Simulation summary

## CsCdPO4 [P21]
r2SCAN results
spontaneous polarization: 5.5 μC cm⁻²
switching energy barrier ΔE (upper limit): 15.5 meV atom⁻¹
polar double-well depth (upper bound): 8.4 meV atom⁻¹
upper limit of the intrinsic coercive field: 49.6 MV/cm
E_nonpolar − E_polar: 15.5 meV atom⁻¹